First-principles data

formula & symmetry & case & method & remark & result \\
\hline
WMoVSe$_6$ & - & neutral Se vacancy (Vac$_{Se}$) (next to 1 V and 2 W) in a sheet, 27-atom cell & HSEsol & doubtful: the k-mesh, or the interpolation on it, may be too coarse & ionization potential (IP) 5.8 eV \\
Al$_2$Ge$_2$O$_7$ & P2$_1$/m, no. 11 & substitutional In impurity at the Ge site (In$_{Ge}$) (site 1 of 2), 1 in 8 & LDA & doubtful: it includes the strain energy of another functional's geometry & substitution energy 2.7 eV \\
nickel dioxide & P6$_3$mc, no. 186 & two-dimensional crystal, 3 layers & HSE06+D3 & - & cleavage energy E$_{cl}$ 0.3 J/m^2 \\
Co$_7$Ni$_2$Cu & P3m1, no. 156 & - & r2SCAN & - & density of states N(E) averaged over approximately E$_F$ ± 0.4 eV 0.723 states/eV per atom; spin polarization around the Fermi energy -63.97 %; largest local magnetic moment (spin contribution) 1.857 μ_B \\
(11$\bar{2}$0) Ti$_3$TaAl$_2$C$_2$ surface & P3m1, no. 156 & 4.6 Å film & optB88-vdW & - & vacuum work function 3.9 eV \\
CsAlCl4 & Pnma & neutral Cl vacancy (site 1 of 3), 24-atom cell, from the pure elements & HSE06 & - & ΔE$_f$ 4.0 eV \\
(110) inverse Heusler Mn$_2$CoGa surface & - & 6.0 Å film & PBEsol+DMFT & - & long-time d-shell moment in the paramagnet (maximum over sites) 3.428 μ_B; maximum instantaneous local moment of a d shell 3.594 μ_B \\
(11$\bar{2}$0) ScSH surface & P$\bar{6}$m2, no. 187 & 3.5 Å film & WC & - & calculated band gap 0.5 eV \\
CdAs2 & Pna21 & neutral As vacancy (site 1 of 2), 24-atom cell & r2SCAN & - & average displacement of first-nearest-neighbor atoms away from the defect site -0.030 Å; max. displacement of host atoms 0.498 Å \\
AuSe$_6$Br$_2$ & P$\bar{1}$, no. 2 & substitutional Cl impurity at the Br site (Cl$_{Br}$), 1 in 6 & r2SCAN & doubtful: it includes the strain energy of another functional's geometry & substitution energy -0.1 eV \\
Al3B2P4As & Cm & Si substituting for Al (next to 1 As and 3 P), 1 in 21 & PET-MAD-S 1.6 (machine-learned potential) & - & substitution energy 0.6 eV \\
(001) scheelite-type RbO$_4$I surface & - & 6.5 Å film & BLYP & doubtful: it includes the strain energy of another functional's geometry & surface energy 0.1 J/m^2 \\
MgSnP & - & (10$\bar{1}$1)-oriented film, about 8 Å thick (on the ordered crystal's own axes), with Si for the outermost Sn & SCAN+rVV10 & - & vacuum work function 4.8 eV \\
(100) MgLu$_2$Ge$_2$ surface & P4/mbm, no. 127 & 7.1 Å film & BEEF-vdW & - & calculated band gap 0.0 eV \\
YSc$_2$Zn & P4/mmm, no. 123 & substitutional Ni impurity at the Zn site (Ni$_{Zn}$), 1 in 8 & HSE06 & - & density of states N(E) averaged over approximately E$_F$ ± 0.4 eV 0.859 states/eV per atom \\
Sc$_2$NbVO$_8$ & Amm2, no. 38 & - & MACE-MPA-0 (machine-learned potential) & - & G$_{VRH}$ 37.65 GPa; E$_{VRH}$ 96.90 GPa; highest Gamma-point phonon wavenumber of the calculated cell 891.4 1/cm; mixing enthalpy with respect to Cmcm ScVO$_4$ and Cmcm ScNbO$_4$ 6.938 meV atom⁻¹; polycrystalline Poisson's ratio ν (Hill average) 0.287; longitudinal sound velocity v$_l$ (polycrystalline) 5.960 km s⁻¹ \\